Simulation summary

formula  system  theory  remark  result
the aqueous cleavage of the Si-Si bond of SiH(OSiH3)2-SiH3 (a cluster model of silicon's native oxide) by OH⁻  3 further explicit waters, etchant at 1 mol/L, associative path  r²SCAN-D4/SMD//B3LYP-D4  this method missed its lab check  activation free energy at 25 °C (largest rise from the reactants or any earlier minimum) 31.1 kJ mol⁻¹; decadic logarithm of the Eyring–Polanyi rate per bond in s⁻¹ at 25 °C with etchant at 1 mol dm⁻³ 7.3
aqueous cleavage of the Si-N bond of the silicon oxynitride cluster model Si(OSiH3)(NH2)2-NHSiH3 by two HF  associative mechanism, 3 additional explicit waters, preformed etchant complex at 1 mol/L  LC-ωPBE-D3(BJ)/SMD//B3LYP-D4  this method missed its lab check; probably overstates the barrier, as another protonated group would leave first; another path, with a much lower barrier, may be taken instead; ωB97M-V's Si-N barriers are far below those from measured etch rates  activation free energy at 25 °C (largest rise from the reactants or any earlier minimum) 25.2 kJ mol⁻¹; lg(k/s⁻¹) per bond from Eyring theory at 25 °C and c(preassociated etchant) = 1 mol/L 8.4
the aqueous oxidation of the Ge-Ge bond of GeHF2-GeH3 (a cluster model of germanium) by HO2⁻  3 further explicit waters, etchant at 1 mol/L, an alternative to the lowest path found, multistep oxidation  ωB97M-V/SMD//B3LYP-D4  this method missed its lab check; rough, as a constrained structure stands in for a saddle; ωB97M-V's barriers for Ge and SiGe are far above those from measured etch rates  activation free energy at 25 °C (largest rise from the reactants or any earlier minimum) 111.5 kJ mol⁻¹
Ge(OH)3-GeH3 as a germanium cluster model, Ge-Ge bond oxidized by H2O2(aq) with HCl(aq)  3 further explicit waters, etchant at 1 mol/L, its parts already together, a second alternative to the lowest path found, multistep oxidation  ωB97M-V/SMD//B3LYP-D4  this method missed its lab check; rough, as a constrained structure stands in for a saddle; probably too high, as this functional overestimates saddles with a long O-O bond; ωB97M-V's barriers for Ge and SiGe are far above those from measured etch rates  activation free energy at 25 °C (largest rise from the reactants or any earlier minimum) 131.7 kJ mol⁻¹
attack of OH⁻ on Si(OH)3-OTi(OH)3 (a cluster representing titanium silicate) that breaks the Si–O bond in water  microsolvated by 3 extra waters, 1 mol/L etchant, associative route  PBE0-D3(BJ)/SMD//B3LYP-D4  this method missed its lab check; the metal has fewer neighbors than in many solids, so may react far more easily than its film; the metal may hold too few waters; forms with a further bridge, which can be much lower, were left out  activation free energy at 25 °C (largest rise from the reactants or any earlier minimum) 70.5 kJ mol⁻¹; decadic logarithm of the Eyring–Polanyi rate per bond in s⁻¹ at 25 °C with etchant at 1 mol dm⁻³ 0.4
the aqueous cleavage of the Si-O bond of SiF2-O in the ring SiF2O(SiH2O) (a cluster model of strained SiO2) by H3PO4  3 further explicit waters, etchant at 1 mol/L, an alternative to the lowest path found, associative path  r²SCAN-D4/SMD//B3LYP-D4  this method missed its lab check; rough, as a constrained structure stands in for a saddle  activation free energy at 25 °C (largest rise from the reactants or any earlier minimum) 29.7 kJ mol⁻¹
aqueous-phase silicon–carbon bond oxidation of Si(OH)2F-CH3 (a model cluster for a low-dielectric-constant organosilicate) with H2SO5 as the oxidant  3 extra explicit H2O, preassociated etchant at 1 mol/L, multistep oxidation  PBE0-D3(BJ)/SMD//B3LYP-D4  this method missed its lab check  activation free energy at 25 °C (largest rise from the reactants or any earlier minimum) 125.6 kJ mol⁻¹; lg(k/s⁻¹) per bond from Eyring theory at 25 °C and c(preassociated etchant) = 1 mol/L -9.2
reaction of the silicon oxynitride model cluster Si(OSiH3)3-NHSiH3 with aqueous H2F3⁻ to break the Si–N bond  microsolvated by 3 extra waters, 1 mol/L etchant, associative route  LC-ωPBE-D3(BJ)/SMD//B3LYP-D4  this method missed its lab check; ωB97M-V's Si-N barriers are far below those from measured etch rates  activation free energy at 25 °C (largest rise from the reactants or any earlier minimum) 59.1 kJ mol⁻¹; decadic logarithm of the Eyring–Polanyi rate per bond in s⁻¹ at 25 °C with etchant at 1 mol dm⁻³ 2.4
aqueous reaction of HF2⁻ and NH4⁺ with Si(NH2)(OH)2-NH2 (a model cluster for Si3N4) that breaks the Si–N bond  associative mechanism, not the lowest pathway located, 3 additional explicit waters, preformed etchant complex at 1 mol/L  PBE0-D3(BJ)/SMD//B3LYP-D4  this method missed its lab check; ωB97M-V's Si-N barriers are far below those from measured etch rates  activation free energy at 25 °C (largest rise from the reactants or any earlier minimum) 32.6 kJ mol⁻¹
the aqueous cleavage of the Si-C bond of SiF3-C6H5 (a cluster model of a low-k film, as made or after a plasma) by F⁻  3 further explicit waters, etchant at 1 mol/L, an alternative to the lowest path found, associative path  r²SCAN-D4/SMD//B3LYP-D4  this method missed its lab check; rough, as a constrained structure stands in for a saddle  activation free energy at 25 °C (largest rise from the reactants or any earlier minimum) 103.8 kJ mol⁻¹
reaction of the silicon oxynitride model cluster Si(OSiH3)2(NH2)-NHSiH3 with aqueous H2F3⁻ to break the Si–N bond  microsolvated by 3 extra waters, 1 mol/L etchant, associative route  r²SCAN-D4/SMD//B3LYP-D4  this method missed its lab check; probably overstates the barrier, as another protonated group would leave first; ωB97M-V's Si-N barriers are far below those from measured etch rates  activation free energy at 25 °C (largest rise from the reactants or any earlier minimum) 49.2 kJ mol⁻¹; decadic logarithm of the Eyring–Polanyi rate per bond in s⁻¹ at 25 °C with etchant at 1 mol dm⁻³ 4.2
the aqueous cleavage of the Si-C bond of Si(OH)2F-CH3 (a cluster model of a low-k organosilicate) by NH2O⁻  3 further explicit waters, etchant at 1 mol/L, associative path  LC-ωPBE-D3(BJ)/SMD//B3LYP-D4  this method missed its lab check; B3LYP-D4 and ωB97M-V disagree, so the saddle may be misplaced  activation free energy at 25 °C (largest rise from the reactants or any earlier minimum) 147.7 kJ mol⁻¹; decadic logarithm of the Eyring–Polanyi rate per bond in s⁻¹ at 25 °C with etchant at 1 mol dm⁻³ -13.1
aqueous cleavage of the Si-O bond of Si(OH)3-OAl(OH)3⁻ (a cluster model of a silicate of Al) by F⁻  with 3 extra explicit water molecules and 1 M etchant, via an associative route other than the lowest route identified  PBE0-D3(BJ)/SMD//B3LYP-D4  this method missed its lab check; continuum solvation is poor at so high a charge; the metal has fewer neighbors than in many solids, so may react far more easily than its film; the metal may hold too few waters; forms with a further bridge, which can be much lower, were left out  activation free energy at 25 °C (largest rise from the reactants or any earlier minimum) 97.7 kJ mol⁻¹
F⁻-mediated hydrolysis of the Si–O linkage in the SiO2 model compound Si(OSiH3)3-OH under aqueous conditions  with 3 extra explicit water molecules and 1 M etchant, via an associative route other than the lowest route identified  r²SCAN-D4/SMD//B3LYP-D4  this method missed its lab check  activation free energy at 25 °C (largest rise from the reactants or any earlier minimum) 63.2 kJ mol⁻¹
Si-O hydrolysis step in acidic wet etching of SiO2 (modeled by the SiF3-OSiH3 cluster) with aqueous H3O⁺  no explicit water beyond the model, etchant concentration 1 mol·L⁻¹, associative mechanism  ωB97M-V/C-PCM//B3LYP-D4  this method missed its lab check; with so few waters the barrier may be far off  activation free energy at 25 °C (largest rise from the reactants or any earlier minimum) 99.5 kJ mol⁻¹; decadic logarithm of the Eyring–Polanyi rate per bond in s⁻¹ at 25 °C with etchant at 1 mol dm⁻³ -4.6
reaction of HF with GeH2(SiH3)–SiH3 (model compound for SiGe) that cleaves the Ge–Si linkage in aqueous solution  no further explicit waters, etchant at 1 mol/L, direct path with no adduct  PBE0-D3(BJ)/SMD//B3LYP-D4  this method missed its lab check; ωB97M-V's barriers for Ge and SiGe are far above those from measured etch rates  activation free energy at 25 °C (largest rise from the reactants or any earlier minimum) 197.4 kJ mol⁻¹; decadic logarithm of the Eyring–Polanyi rate per bond in s⁻¹ at 25 °C with etchant at 1 mol dm⁻³ -21.8